Calculated properties

We ran SevenNet-l3i5 (machine-learned potential) on WNi$_{7}$ (Fm$\bar{3}$m) (+2.4% uniaxial strain along [111]) and found that its strain energy is 6.405 meV per atom and its σ$_{uniaxial}$ (tensile > 0) is 7.539 GPa. When 51R-silicon carbide (R3m) (+3.6% uniaxial strain along [0001]) is calculated with MACE-MPA-0+D3(BJ) (machine-learned potential), the strain energy is 21.78 meV per atom and the σ$_{uniaxial}$ (tensile > 0) is 18.26 GPa. When MgPd$_{4}$O$_{8}$ (R$\bar{3}$m) (+3.6% shear strain between [11-20] and [1-100]) is calculated with DFT-PBEsol, the strain energy is -13.96 meV per atom and the shear stress τ is -2.089 GPa. When FeAlSn (I4mm) (+2.25% biaxial strain in the (001) plane) is calculated with LAK (remark: doubtful: the cells may be in different spin or electronic states, so their differences needn't come from the stated change), the strain energy is -5.459 meV per atom. We ran PET-OMat-S+D3(BJ) (machine-learned potential) on LiNb$_{13}$O$_{33}$ (C2/m) (+0.75% shear strain between [100] and [010]) (remark: doubtful: the cells may differ in a second way, such as a distortion that only some of them made, so their differences needn't come from the stated change) and found that its strain energy is 0.015 meV per atom. When Sr4Sn3O10 (I4/mmm) (+2.4% biaxial strain in the (100) plane) is calculated with rigid-ion Morse (force field), the strain energy is 12.98 meV per atom and the average of the two in-plane principal stresses (tension taken as positive) is 5.829 GPa. We ran PET-OMat-S (machine-learned potential) on Mn3Pt7 (C2/m) (-2% uniaxial strain along [010]) and found that its strain energy is 2.463 meV per atom and its σ$_{uniaxial}$ (tensile > 0) is -2.563 GPa. When MgMnCoPt (P-42m) (-1% biaxial strain in the (100) plane) is calculated with MACE-MPA-0 (machine-learned potential), the strain energy is 0.447 meV per atom and the average of the two in-plane principal stresses (tension taken as positive) is -0.464 GPa. We ran MACE-MPA-0 (machine-learned potential) on CoAgCu$_{3}$ (R3m) (-3% biaxial strain in the (0001) plane, other dimensions held) and found that its strain energy is 26.52 meV per atom and its average of the two in-plane principal stresses (tension taken as positive) is -11.81 GPa. We ran r2SCAN+SOC on SnHg3S4 (P-43m) (+1% biaxial strain in the (001) plane) and found that its strain energy is 0.517 meV per atom and its average of the two in-plane principal stresses (tension taken as positive) is 0.300 GPa. We ran PET-OMat-S (machine-learned potential) on W2SO5 (P4mm) (+3.6% shear strain between [001] and [110]) and found that its strain energy is 0.497 meV per atom and its shear stress τ is 0.194 GPa. When Mn$_{2}$Fe$_{3}$Co$_{2}$ (Cm) (+3.6% shear strain between [010] and [001]) is calculated with MEAM (force field) (remark: doubtful: this method may have relaxed the cell to another structure than the given one), the strain energy is 2.177 meV per atom and the shear stress τ is 1.645 GPa. We ran DFT-r2SCAN on InGa3Sb3As (R3m) (-2% uniaxial strain along [11-20]) and found that its strain energy is 3.332 meV per atom and its σ$_{uniaxial}$ (tensile > 0) is -1.835 GPa. When Cd$_{2}$Ga$_{2}$O$_{5}$ (R3m) (+1.8% shear strain between [0001] and [11-20]) is calculated with DFT-PBEsol, the strain energy is 0.279 meV per atom and the shear stress τ is 0.391 GPa. When MnGa2Al6 (P-62m) (+2% uniaxial strain along [0001]) is calculated with r2SCAN+rVV10, the strain energy is 2.383 meV per atom and the σ$_{uniaxial}$ (tensile > 0) is 2.256 GPa. When Na$_{3}$GaI$_{4}$ (I4/mmm) (-3% uniaxial strain along [110]) is calculated with DFT-r2SCAN, the strain energy is 2.206 meV per atom and the σ$_{uniaxial}$ (tensile > 0) is -0.665 GPa. We ran MACE-MPA-0 (machine-learned potential) on ZnV2O4 (I41/amd) (+3% biaxial strain in the (100) plane, other dimensions held) and found that its strain energy is 20.38 meV per atom and its average of the two in-plane principal stresses (tension taken as positive) is 9.100 GPa. When KAuPSe$_{3}$ (C2/m) (+2.4% uniaxial strain along [100]) is calculated with DFT-PBEsol, the strain energy is 0.974 meV per atom and the σ$_{uniaxial}$ (tensile > 0) is 0.525 GPa. We ran PET-OMat-S (machine-learned potential) on Zr$_{2}$N$_{2}$Te (Immm) (+3% biaxial strain in the (001) plane, other dimensions held) and found that its strain energy is 29.42 meV per atom and its average of the two in-plane principal stresses (tension taken as positive) is 7.491 GPa. When SrZnBiF (P4/nmm) (+0.5% biaxial strain in the (001) plane) is calculated with r2SCAN+SOC, the strain energy is 0.297 meV per atom and the average of the two in-plane principal stresses (tension taken as positive) is 0.414 GPa. We ran PET-OMat-S (machine-learned potential) on Mn$_{3}$WO$_{6}$ (R$\bar{3}$) (-0.5% uniaxial strain along [11-20]) (remark: not the ground state) and found that its strain energy is 0.113 meV per atom and its σ$_{uniaxial}$ (tensile > 0) is -0.593 GPa. We ran DFT-PBEsol on Pb$_{4}$Sn$_{2}$Se$_{5}$Te (P3m1) (+3.6% shear strain between [1-100] and [11-20]) and found that its strain energy is 3.628 meV per atom and its shear stress τ is 1.126 GPa. We ran DFT-PBEsol on barium cuprate (BaCuO$_{2}$) (Cmmm) (+0.8% uniaxial strain along [010]) and found that its strain energy is 0.649 meV per atom and its σ$_{uniaxial}$ (tensile > 0) is 1.723 GPa. We ran AM05 on Cd$_{4}$S$_{2}$SeTe (P3m1) (-1% uniaxial strain along [0001]) and found that its strain energy is 0.507 meV per atom and its σ$_{uniaxial}$ (tensile > 0) is -0.566 GPa. We ran PET-OMAD-S (machine-learned potential) on Y$_{6}$As$_{2}$Sb$_{3}$Bi (C2/m) (-1.5% biaxial strain in the (001) plane, other dimensions held) and found that its strain energy is 6.025 meV per atom and its average of the two in-plane principal stresses (tension taken as positive) is -2.473 GPa. We ran PET-OMat-S (machine-learned potential) on RuSn$_{2}$ (I4/mcm) (-2.4% uniaxial strain along [100]) and found that its strain energy is 5.312 meV per atom and its σ$_{uniaxial}$ (tensile > 0) is -3.568 GPa. We ran MACE-MPA-0 (machine-learned potential) on MgPt$_{4}$PdSb (P4/mmm) (+1.5% biaxial strain in the (001) plane, other dimensions held) and found that its strain energy is 7.889 meV per atom and its average of the two in-plane principal stresses (tension taken as positive) is 4.685 GPa. When Pt$_{8}$Sn (I4/mmm) (+0.8% biaxial strain in the (110) plane) is calculated with PET-OMat-S (machine-learned potential), the strain energy is 0.589 meV per atom and the average of the two in-plane principal stresses (tension taken as positive) is 0.693 GPa. We ran PET-OMat-S (machine-learned potential) on FePd6Ni2 (Fmmm) (+2.4% biaxial strain in the (001) plane) and found that its strain energy is 8.226 meV per atom and its average of the two in-plane principal stresses (tension taken as positive) is 3.753 GPa. When stannite Cu$_{2}$CdSnTe$_{4}$ (+3% uniaxial strain along [100]) is calculated with DFT-PBEsol, the strain energy is 2.825 meV per atom and the σ$_{uniaxial}$ (tensile > 0) is 1.053 GPa. When InGa7Te3Se5 (P3m1) (+1.5% biaxial strain in the (0001) plane) is calculated with rev-vdW-DF2, the strain energy is 2.888 meV per atom and the average of the two in-plane principal stresses (tension taken as positive) is 1.149 GPa. We ran DFT-r2SCAN on red lead (Pb$_{3}$O$_{4}$) (+2% biaxial strain in the (100) plane, other dimensions held) and found that its strain energy is 4.326 meV per atom and its average of the two in-plane principal stresses (tension taken as positive) is 2.077 GPa.